First-principles data

Q: What does r2SCAN+rVV10 give for Sn3S4 (space group R-3m)?
A: The density is 4.40 g/cm³, the energy above competing phases is 84 meV/atom and the cohesive energy is 3.68 eV/atom.

Task: estimate the r2SCAN result for Na3SbS3 (space group P213).
Answer: density 2.93 g/cm³, energy above competing phases 8 meV/atom and cohesive energy 3.13 eV/atom

Q: What does r2SCAN give for LiBi2TaO6 (space group R3)?
A: The density is 8.73 g/cm³ and the cohesive energy is 5.16 eV/atom.

Q: What does r2SCAN+rVV10 give for AgBr₂Li (space group No. 115)?
A: The density is 4.24 g/cm³, the energy above competing phases is 48 meV/atom and the cohesive energy is 2.98 eV/atom.

Task: estimate the r2SCAN result for ScZrCuZn (space group F-43m).
Answer: density 6.18 g/cm³, energy above competing phases 54 meV/atom, cohesive energy 4.01 eV/atom and states at Fermi level 0.70 per eV per atom

Task: estimate the optB86b-vdW result for BClZr (space group No. 164).
Answer: density 4.90 g/cm³, energy above competing phases 0 meV/atom and states at Fermi level 0.22 per eV per atom

Task: estimate the r2SCAN result for Ti2CH (space group R-3m).
Answer: density 4.45 g/cm³, energy above competing phases 16 meV/atom, cohesive energy 5.62 eV/atom and states at Fermi level 0.44 per eV per atom

Q: What does r2SCAN give for AlMg₂Sc (space group No. 123)?
A: The density is 2.44 g/cm³, the energy above competing phases is 39 meV/atom, the cohesive energy is 2.96 eV/atom and the states at Fermi level is 0.53 per eV per atom.

Task: estimate the r2SCAN result for Sr2NF (space group R-3m).
Answer: density 4.59 g/cm³ and energy above competing phases -55 meV/atom

Task: estimate the r2SCAN result for KTh2Nb3O12 (space group C2/c).
Answer: density 6.47 g/cm³, energy above competing phases 16 meV/atom and cohesive energy 6.96 eV/atom

Task: estimate the r2SCAN+rVV10 result for ClNa.
Answer: density 2.25 g/cm³ and cohesive energy 3.37 eV/atom
When ClNa (Fm-3m) is measured, the density is 2.17 g/cm³ (halite, 298 K) and the cohesive energy is 153 kcal/mol, or 3.32 eV per atom.

Q: What does r2SCAN+rVV10 give for LiBaSb (space group P63/mmc)?
A: The density is 4.66 g/cm³, the energy above competing phases is -69 meV/atom and the cohesive energy is 3.36 eV/atom.

Q: What does r2SCAN give for CoScSn (space group No. 62)?
A: The density is 7.06 g/cm³, the energy above competing phases is 94 meV/atom, the cohesive energy is 4.39 eV/atom and the states at Fermi level is 0.59 per eV per atom.

Task: estimate the r2SCAN+rVV10 result for Ge₂O₈SiTi (space group No. 5).
Answer: density 3.29 g/cm³, energy above competing phases 134 meV/atom and cohesive energy 5.81 eV/atom

Q: What does r2SCAN+rVV10 give for KMo₃Se₃ (space group No. 176)?
A: The density is 5.92 g/cm³, the energy above competing phases is -114 meV/atom and the cohesive energy is 4.69 eV/atom.

Task: estimate the r2SCAN+rVV10 result for ZrOF2·3H2O (space group Cmcm).
Answer: density 2.75 g/cm³, energy above competing phases 55 meV/atom and cohesive energy 4.47 eV/atom

Q: What does r2SCAN give for CSc₂Tl (space group No. 166)?
A: The density is 6.83 g/cm³, the energy above competing phases is -1 meV/atom, the cohesive energy is 5.07 eV/atom and the states at Fermi level is 0.26 per eV per atom.

Q: What does r2SCAN give for CaSnZn (space group No. 186)?
A: The density is 5.26 g/cm³, the energy above competing phases is -55 meV/atom, the cohesive energy is 2.86 eV/atom and the states at Fermi level is 0.09 per eV per atom.

Task: estimate the r2SCAN result for C₃N₃RhSr₃ (space group No. 176).
Answer: density 3.97 g/cm³, energy above competing phases -46 meV/atom and cohesive energy 5.54 eV/atom

Q: What does r2SCAN give for Tl2TeO3 (space group P-3m1)?
A: The density is 6.81 g/cm³, the energy above competing phases is 55 meV/atom and the cohesive energy is 3.43 eV/atom.

Q: What does r2SCAN give for Cl₂F₂RbSc (space group No. 123)?
A: The density is 2.83 g/cm³.

Task: estimate the PBEsol result for Ag₂KSn₂ (space group No. 139).
Answer: density 6.26 g/cm³ and states at Fermi level 0.49 per eV per atom

Task: estimate the r2SCAN+rVV10 result for CsI₃Ni (space group No. 194).
Answer: density 5.20 g/cm³, energy above competing phases 3 meV/atom and cohesive energy 2.93 eV/atom

Q: What does r2SCAN give for C₄HfTa₃ (space group No. 221)?
A: The density is 14.02 g/cm³, the energy above competing phases is 10 meV/atom, the cohesive energy is 8.39 eV/atom and the states at Fermi level is 0.27 per eV per atom.

Task: estimate the vdW-DF-cx result for PdTe₂ (space group No. 164).
Answer: density 8.29 g/cm³, energy above competing phases -45 meV/atom and states at Fermi level 0.50 per eV per atom
In experiments on it, the density is 8.3 g/cm³ (Cd(OH)2 (C6) type, single crystal, X-ray density).

Task: estimate the r2SCAN+rVV10 result for Bi2Se3 (space group Cm).
Answer: density 7.11 g/cm³, energy above competing phases 77 meV/atom and cohesive energy 3.00 eV/atom
Experimentally, Bi2Se3 (R-3m) has a density of 7.7 g/cm³ (293 K) and a cohesive energy of 2.62 eV per atom (heats of formation).

Task: estimate the r2SCAN+rVV10 result for Br₆CdCs₂Sr (space group No. 14).
Answer: density 4.30 g/cm³, energy above competing phases 23 meV/atom and cohesive energy 3.25 eV/atom

Task: estimate the r2SCAN+rVV10 result for SrS4O13 (space group C2/c).
Answer: density 2.70 g/cm³, energy above competing phases 28 meV/atom and cohesive energy 4.47 eV/atom

Q: What does PBE give for I₃PZn₃ (space group No. 160)?
A: The density is 4.60 g/cm³, the energy above competing phases is 115 meV/atom and the cohesive energy is 1.89 eV/atom.
In experiments on I3PZn3 (disordered defect zincblende, F-43m), the density is 4.87 g/cm³.

Q: What does r2SCAN give for AlF₆Li₃ (space group No. 146)?
A: The density is 2.93 g/cm³, the energy above competing phases is -21 meV/atom and the cohesive energy is 4.83 eV/atom.

Q: What does PBEsol give for Na₂₀Pt₃Sr₆ (space group No. 147)?
A: The density is 2.44 g/cm³ and the states at Fermi level is 0.49 per eV per atom.

Q: What does PBEsol give for C₂K₃Pd (space group No. 47)?
A: The density is 2.13 g/cm³ and the states at Fermi level is 0.26 per eV per atom.